First-principles data

Crystal  System  Functional  Remark  Result
one Zr atom on free-standing graphene with a four-atom hole (one C and its three neighbours)  where it lands  r2SCAN+rVV10  -  Zr Bader charge 2.10 e; Hirshfeld magnetic moment of Zr 0.00 μB; net magnetic moment (spin) 0 μB; shortest Zr-C distance 2.27 Å
clean monoclinic ZrO$_{2}$($\bar{1}$11) slab  Si atom (in SiH3; bonded to 3 H, and to 2 Zr of the surface) of reacted Si2H6 (split into SiH3 (on O) and SiH3 (on Zr)), coverage 0.75 per nm²  r2SCAN ΔSCF on r2SCAN+rVV10 geometries  its lab check passed, but had no case like this; other products may be lower  Si 2p3/2 core ionization energy (relative to the vacuum level of the surface with no adsorbate, calibrated using one experimental peak) 104.19 eV
gas-phase dissociative electron attachment e⁻ + LaH(vinyl)2 → La(vinyl)2 + H⁻  -  ωB97M-V//ωB97X-D3(BJ)  not checked against measurements  0 K thermochemical limit for the reaction 2.31 eV
BOC(CF3)(CHC(CF3)(O)) adsorbed on Ru(0001)  -  rev-vdW-DF2  -  adsorbate net charge from Bader charge analysis -0.95 e; ΔΦ (after minus before adsorption) at one adsorbate per 1.59 nm² 0.21 eV; largest harmonic frequency of the adsorbed species 3042 1/cm